First-principles data

When the Sn vacancy in tetragonal rutile SnO2 (charge state -4, free-carrier scattering neglected, defect concentration 1 × 10²⁰ cm⁻³) is calculated with r²SCAN + T-matrix and Boltzmann transport (remark: this method missed its lab check on dopants that give free carriers; the defect's scattering is probably a little low; the change in the bonds probably reaches beyond the atoms calculated; a lower structure may have been missed; this charge state may not be the stable one), the mean phonon-defect scattering rate (1.5 THz) is 8.2 ns⁻¹, the mean phonon-defect scattering rate (2 THz) is 33 ns⁻¹, the mean phonon-defect scattering rate (3 THz) is 140 ns⁻¹, the mean phonon-defect scattering rate (4 THz) is 160 ns⁻¹, the mean phonon-defect scattering rate (6 THz) is 230 ns⁻¹ and the mean phonon-defect scattering rate (8 THz) is 140 ns⁻¹.
We ran r²SCAN+rVV10//rev-vdW-DF2 on splitting of chemisorbed SiCl2F into adsorbed SiCl2 and a fluorine adatom on Si-terminated Mo3Si(110) (remark: not checked against measurements) and found that its reaction energy (each species adsorbed separately) is 0.35 eV.
When [Bi(C2H3O2)(H2O)6]²⁺(aq) (dodecahedral, singlet, ligand bound by 2 carboxyl O; ligand, in any protonation state: acetate) is calculated with ωB97M-V/SMD//B3LYP-D4 with no outer waters, the lowest Wiberg bond order from Bi to the ligand's carboxyl O is 0.26, the highest Wiberg bond order from Bi to the ligand's carboxyl O is 0.32, the lowest Wiberg bond order from Bi to water is 0.17 and the highest Wiberg bond order from Bi to water is 0.25.
When C on Al's site next to C on O's site in alpha-Al2O3 (space group R-3c) (charge +3, C1 symmetry, atom: the defect's C with the longer distance to its nearest O, with 2 O, 1 C and 1 Al as neighbours) is calculated with r2SCAN (remark: the structure may be metastable in r2SCAN), the single-atom (Einstein) wavenumber (stiffest axis, with all other atoms held) is 986 cm-1, the single-atom (Einstein) wavenumber (middle axis, with all other atoms held) is 819 cm-1 and the single-atom (Einstein) wavenumber (softest axis, with all other atoms held) is 681 cm-1.
We ran r²SCAN+rVV10 on sphalerite-type GaN with Mg and Hf occupying 8.33% and 8.33% of the cation sublattice, respectively (zero pressure, one Ga40Mg4Hf4N48 SQS) (remark: the same calculation in HSE06 missed its lab check) and found that its calculated band gap (counting any defect levels) is 2.04 eV.
When the first intermediate in the aqueous cleavage of the Si-N bond of Si(OH)3-N(SiH3)2 (a cluster model of silicon nitride) by HF with H3PO4 (3 further explicit waters, etchant at 1 mol/L, its parts already together, associative path; at this point: adduct) is calculated with ωB97M-V/SMD//B3LYP-D4, the Si-N Wiberg bond order (bond to the leaving group) is 0.73, the intrinsic atomic orbital charge on the central Si is 1.86 e, the intrinsic atomic orbital charge on the leaving N is -1.32 e and the Si-F Wiberg bond order (new bond) is 0.47.
We ran HSE06 on r²SCAN geometries on an In atom (with a share of the trapped electrons; neighbours O at 2.12, 2.16, 2.20 and 2.24 Å; nearest metal In at 2.87 Å; 2.98 Å from the defect) at interstitial H (charge -1; as a hydroxyl; nearest metals In at 2.7 Å, In at 2.7 Å, Ga at 2.9 Å, In at 3.0 Å and In at 3.0 Å) in amorphous In-Ga oxide (In:Ga = 1:1) (remark: such values missed their lab check, which had only other elements; a learned potential made the glass; metals trap two of the electrons, and in HSE06 such forms are almost never as stable as charge +1) and found that its quadrupole coupling C_Q of ¹¹⁵In is 171 MHz and its field-gradient asymmetry η is 0.25.
We ran RPBE//rev-vdW-DF2 on HBr* dissociation to Br* and H* on the Al-terminated Al3Ta(110) surface and found that its activation barrier from the adsorbed reactant is 0.17 eV and its energy of the transition state relative to the gas-phase reactant is 0.14 eV.
We ran r²SCAN with a full core hole on an O atom (neighbours Zn at 1.86 Å (which has 3 O), Ga at 1.89 Å (4 O), Zn at 1.95 Å (3 O), Zn at 2.17 Å (3 O); 2.7 Å from the defect) at an O vacancy (charge 0; the missing O was bonded to 1 Ga and 2 Zn; nearest metals Zn at 1.6 Å, Ga at 1.6 Å, Zn at 2.2 Å, Zn at 2.6 Å and Ga at 3.3 Å) in amorphous In-Ga-Zn oxide (In:Ga:Zn = 1:3:6) (1 eV broadening, energy scale calibrated to ZnO's measured peak) (remark: such values missed their lab check; a learned potential made the glass) and found that its onset of the O K-edge absorption (where the cross-section reaches 0.25 Mb) is 532.48 eV, its centroid of the O K-edge absorption (over 528 to 548 eV) is 539.10 eV, its peak energy of the O K-edge absorption (1st of 2 peaks) is 535.0 eV and its peak energy of the O K-edge absorption (2nd of 2 peaks) is 537.4 eV.
When the gas-phase dissociation TiF2(OH) → TiF2 + OH is calculated with CCSD(T)//ωB97X-D3(BJ) (remark: not checked against measurements), the bond dissociation energy at 0 K is 5.36 eV.
We ran PBE0-D3(BJ)//ωB97X-D3(BJ) on gaseous OsOCl3⁻ (singlet, anion of: trichlorooxoosmium) and found that its electronic energy of the triplet relative to the singlet is 0.29 eV.
When a surface N atom (bonded to 2 H and Si, and to B of the adsorbate; 0.9 Å below the adsorbate-free surface's top heavy atom) beside intact adsorbed BF3 on amorphous Si3N4 surface with 4.3 NH2 and 4.3 NH groups per nm² (surface coverage 0.86 nm⁻²) is calculated with r²SCAN+rVV10 (remark: one small patch, and a learned potential made the glass; the surface is metastable, as it has a lower form), the bond length N-H is 1.02 Å, the bond length N-Si is 1.84 Å and the bond length N-B (to the adsorbate) is 1.63 Å.
We ran RPBE//rev-vdW-DF2 on cyclo[CCCH(O)CHCHCH]* → CCHCHCHCH(C)O* on Ru(10-11) and found that its activation barrier from the adsorbed reactant is 0.97 eV.
When the reaction Sc* + 3 F* + 2 NH3(g) → Sc vacancy + ScF3(NH3)2(g) at a top Sc atom (originally bonded to 5 F) on ScF3(100) surface at its five-coordinated site (surface area of 1.62 nm² per cell) is calculated with ωB97M-V//r²SCAN+rVV10 (remark: not checked against measurements; the vacancy's form may be peculiar to r2SCAN+rVV10), the overall reaction energy per atom removed is 2.90 eV.
We ran r²SCAN+rVV10 on SrHfO3 crystallized in a perovskite lattice ((001)-oriented film under 0% biaxial strain, Pnma phase) (remark: not checked against measurements) and found that its strain energy relative to the stress-free cell is 0.1 meV per formula unit and its mean in-plane stress (positive if tensile) is 0.1 GPa.
When wurtzite AlN with Zn on 8.33% of the cation sites and Si on 8.33% of the cation sites ((0001) film at -2% biaxial strain, one quasi-random Al40Zn4Si4N48 cell) is calculated with LDA (remark: the same calculation in r2SCAN+rVV10 missed its lab check), the electromechanical coupling kt² is 3.8 %.
When P42/nmc-phase ZrO2 with 6.25% La and 6.25% Y cation substitution, compensated by vacancies on 3.12% of the O sites (zero pressure, one Zr28La2Y2O62 SQS) is calculated with r²SCAN+rVV10, the effective coordination number of La is 7.8, the mean bond length of La is 2.438 Å, the effective coordination number of Zr is 6.8, the mean bond length of Zr is 2.158 Å, the effective coordination number of Y is 7.3 and the mean bond length of Y is 2.322 Å.
We ran HSE06 on r²SCAN geometries on Ge-doped InGaZnO4 (R3m, 25% of In sites substituted, 3.1×10²¹ cm⁻³) (ordered uncharged dopants in a crystal with separate gallium and zinc layers, r2SCAN-optimized lattice of the undoped material, spin-orbit effects ignored) (remark: not checked against measurements) and found that its Fermi level above the conduction band edge (undoped host with as many electrons in rigid bands) is 2.006 eV and its density of states at the Fermi level (undoped host with as many electrons in rigid bands) is 3.2e+21 per eV per cm³.
We ran ωB97X-D3(BJ) on gaseous WCpH⁻ (doublet, anion of: (cyclopentadienyl)hydridotungsten) and found that its shortest W-C distance (center to ligand) is 2.157 Å, its longest W-C distance (center to ligand) is 2.319 Å, its W-H distance (center to ligand) is 1.828 Å and its Cp-W-H angle is 176 degrees.
When an isolated neutral Te–Te atom pair (lowest state identified, spin-unrestricted SCF) is calculated with scalar-relativistic r²SCAN, the expectation value of S² (0.35 Å apart) is 2.01, the expectation value of S² (0.4 Å apart) is 2.00, the expectation value of S² (0.45 Å apart) is 2.01, the expectation value of S² (0.5 Å apart) is 2.01, the expectation value of S² (0.6 Å apart) is 2.01 and the expectation value of S² (0.7 Å apart) is 6.01.
When the gas-phase dissociative electron attachment e⁻ + IrO3 → IrO2 + O⁻ is calculated with B2GP-PLYP-D3(BJ)//ωB97X-D3(BJ) (remark: not checked against measurements; spin-contaminated), the thermochemical threshold energy at 0 K is 2.24 eV.
When the N_O–N_O pair in monoclinic HfO2 (charge +3, spin 1/2, on the O site with 3 Hf at a mean 2.08 Å and the O site with 3 Hf at a mean 2.08 Å, about C1 symmetry, nucleus: Hf with 6 O at 2.03 to 2.23 Å and 1 N at 2.46 Å, 2.46 Å from the atom with the most spin) is calculated with HSE06 (remark: the isotropic part lacks core polarization), the isotropic ¹⁷⁷Hf hyperfine coupling a is 20.5 MHz and the axial ¹⁷⁷Hf hyperfine coupling b (A∥ = a + 2b) is 3.07 MHz.
When diffusion of Sc-site B via Sc vacancies in cubic Sc2O3 (space group Ia-3) (path: the lowest for long-range travel, charge -3) is calculated with HSE06 (remark: not checked against measurements), the migration barrier is 2.83 eV.
We ran r²SCAN+rVV10 on the reaction C2H4(g) → C2H4* (addition to dangling bonds; one C atom bonds to each site) at two neighbouring top atoms (bare C and bare C) on otherwise H-covered 4H-SiC(000-1) (0.98 nm² cell) (remark: not checked against measurements; a structure isn't fully relaxed; its electronic state is in doubt) and found that its adsorption energy before reaction (negative if bound) is -0.22 eV.
When Cu_4 on ML 1T-HfS2 (most stable 3D or vertical isomer) is calculated with r²SCAN+rVV10, the shortest Cu-Cu distance within the cluster is 2.33 Å, the shortest distance to a surface S atom is 2.24 Å, the net Bader charge on the cluster is 1.15 e, the net Hirshfeld spin moment on the cluster is 0.0 μB and the adhesion energy against the free cluster frozen in this shape (positive if bound) is 4.98 eV.
We ran harmonic transition-state theory on r²SCAN+rVV10//rev-vdW-DF2 on the elementary step SiClF3* → SiF3* + Cl* at the Co/Si-terminated (100) surface of CoSi (remark: the same calculation in rev-vdW-DF2 missed its lab check on barriers; DFT didn't follow the whole path; the slab's lower magnetic state isn't used) and found that its log10 of the forward rate constant in s⁻¹ (200 °C) is 7.5, its log10 of the forward rate constant in s⁻¹ (300 °C) is 8.3, its log10 of the forward rate constant in s⁻¹ (400 °C) is 8.9, its log10 of the backward rate constant in s⁻¹ (300 °C, per site at unit coverages) is -0.4 and its log10 of the reaction probability per collision from the gas (300 °C) is -3.3.
When gaseous CHFClI⁻ (doublet, in loosely held pieces, anion of: chlorofluoroiodomethane) is calculated with ωB97X-D3(BJ), the Hirshfeld charge on the C atom is -0.02 e, the Hirshfeld charge on the H atom is 0.04 e, the Hirshfeld charge on the F atom is -0.10 e, the Hirshfeld charge on the Cl atom is -0.07 e, the Hirshfeld charge on the I atom is -0.85 e and the Hirshfeld spin population on the C atom is 0.69.
When a Ga atom (neighbours O at 1.82, 1.85, 1.85 and 1.86 Å; nearest metal Ga at 3.06 Å; 2.46 Å from the defect) at interstitial H (charge 0; as H on metal; nearest metals Zn at 1.7 Å, Ga at 2.0 Å, Zn at 2.3 Å, Ga at 2.5 Å and Ga at 3.4 Å) in amorphous InGaZnO_x (In/Ga/Zn molar ratio 1/1/2) is calculated with LAK on r²SCAN geometries (remark: a learned potential made the glass; the structure isn't a minimum in HSE06; the isotropic part lacks core polarization; this form is never the stable one in HSE06), the isotropic ⁶⁹Ga hyperfine coupling is -37.5 MHz, the principal ⁶⁹Ga hyperfine value (smallest in size) is -36.9 MHz, the principal ⁶⁹Ga hyperfine value (middle in size) is -37.2 MHz and the principal ⁶⁹Ga hyperfine value (largest in size) is -38.3 MHz.
When Co adatom on a free-standing 1T-ZrS2 monolayer containing a single top-layer S vacancy is calculated with r²SCAN+rVV10 (remark: this method missed its lab check), the binding energy (at its deepest site, against the free atom, positive if bound) is 4.48 eV, the energy relative to the free atom (at the transition state for passing through) is -2.28 eV, the energy relative to bulk Co (at its deepest site) is 0.41 eV, the energy relative to bulk Co (at the transition state for passing through) is 2.61 eV, the energy relative to an adatom on the pristine sheet (at its deepest site) is -0.68 eV and the energy relative to an adatom on the pristine sheet (at the transition state for passing through) is 1.52 eV.
We ran r2SCAN on bcc W bicrystal containing interstitial O at an asymmetric Σ75 boundary, (3 -4 0)∥(2 -11 10), misoriented by 52.2° (site ranked 61 of 117 by stability with a machine-learned interatomic potential (1 = most stable), 0.66 solute atoms/nm²) (remark: not checked against measurements) and found that its segregation energy from its most stable site in bulk W (negative if bound) is -1.42 eV.
When aqueous Si–N bond cleavage in Si(NH2)2F-NHSiH3 (Si3N4 cluster model) by H2O with the assistance of H2SO4 (reactants plus 3 explicit H2O, preformed etchant complex conc. 1 M, associative mechanism) is calculated with ωB97M-V/SMD//B3LYP-D4 (remark: this method missed its lab check; the change with temperature is unreliable; probably overstates the barrier, as another protonated group would leave first; ωB97M-V's Si-N barriers are far below those from measured etch rates), the Gibbs energy barrier at 80 °C (largest rise from the reactants or any minimum reached first) is 76.6 kJ/mol, the log10 of the Eyring rate per bond in s⁻¹ (80 °C, 1 mol/L of preassociated etchant) is 1.5, the Gibbs energy barrier at 160 °C (largest rise from the reactants or any minimum reached first) is 77.2 kJ/mol and the log10 of the Eyring rate per bond in s⁻¹ (160 °C, 1 mol/L of preassociated etchant) is 3.7.
When an N atom (bonded to 3 Si at 1.72 to 1.80 Å; 3.0 Å from the defect's centre; 4.2 Å into the amorphous Si3N4 from the interface at the Ga face (0001) of GaN) at an N vacancy (charge -1; 5.1 Å into the amorphous Si3N4 from the interface at the Ga face (0001) of GaN) in a stack of Si3N4/GaN structure with polar interfaces is calculated with r²SCAN ΔSCF on HSE06 geometries (remark: atoms' shifts narrowly missed their lab check; one small model of the interface; includes a wider rearrangement of the stack; includes this model's interface dipole), the core-level N 1s binding-energy shift (relative to the mean line inside the GaN without the defect) is -0.87 eV.